Ga2SeS (#8), 2D sheet, 2-layer-thick film by vdW-DF-cx (remark: doubtful) → conduction band minimum below the vacuum level 3.7 eV
Sr2CaI6 (#12), 2D sheet, 2-layer-thick film by HSE06+D3 → valence band maximum below the vacuum level 7.4 eV
Pt3Cu4Al (R3m) by rMS-RPBEl → density of states within about 0.4 eV of the Fermi energy 0.556 states/eV per atom
Ni5SnSe2 (I4/mmm) by DFT (LDA) → mean atomic volume 14 Å^3/atom
Ta5Au(100) surface (#65), 3.4 Å thin film by hybrid DFT (HSE06) → calculated band gap 0.0 eV
TiCo4Ge6 (#121) by hybrid DFT (HSE06) (remark: doubtful: it includes the strain energy of another functional's geometry) → formation energy per atom 0.0 eV per atom
Au8CuGe2 (#12) by HISS → density of states within about 0.4 eV of the Fermi energy 0.238 states/eV per atom
AuZn5 (#189), Al substitutional on Zn (next to 3 Au and 9 Zn), x_Al = 3.33% by HISS → density of states within about 0.4 eV of the Fermi energy 0.171 states/eV per atom